Calculated properties

* BaHTeI in P63mc: HSE calculated lowest direct band-gap energy E_dir 3.497 eV, hole conductivity effective mass (directional harmonic mean) 1.131 m_0
* La6SiC2I6 in C2/m: HSE12 calculated lowest direct band-gap energy E_dir 1.073 eV
* C10H8N6 in P21, at a pressure of 1.5 GPa: HSE06+D3 calculated lowest direct band-gap energy E_dir 4.949 eV
* Mg2Zr3O8 in C2/m: HSE calculated lowest direct band-gap energy E_dir 5.597 eV
* GaAl4As4Sb in Imm2, -0.75% (001) biaxial strain: HSE calculated lowest direct band-gap energy E_dir 1.659 eV, strain energy per atom 0.996 meV atom⁻¹, mean in-plane stress σ∥ (positive = tensile) -0.854 GPa
* SrZrF6 in R-3: HSE calculated lowest direct band-gap energy E_dir 9.384 eV
* Cs2HfBr5I in I4mm, -1% (110) biaxial strain: HSE calculated lowest direct band-gap energy E_dir 3.857 eV, hole conductivity effective mass (directional harmonic mean) 0.992 m_0, strain energy per atom 0.419 meV atom⁻¹, mean in-plane stress σ∥ (positive = tensile) -0.145 GPa
* Ga7AlTeSe7 in P3m1, at a pressure of 1 GPa: GW (G0W0@r2SCAN) calculated lowest direct band-gap energy E_dir 1.936 eV